DFT results

When an H atom (neighbours Ga at 1.55 Å (which has 3 O); nearest O at 2.68 and 2.81 Å) at an O vacancy holding one H (charge +1; as H on metal; the missing O was bonded to 3 In and 1 Ga; nearest metals Ga at 1.9 Å, In at 2.5 Å, In at 2.5 Å, In at 2.6 Å and Ga at 3.3 Å) in reduced-density amorphous InGaZnO4 (ρ = 5.53 g cm⁻³) is calculated with r²SCAN (remark: such values missed their lab check, which had only other elements; a learned potential made the glass), the quadrupole coupling C_Q of ²H is 0.083 MHz and the field-gradient asymmetry η is 0.06.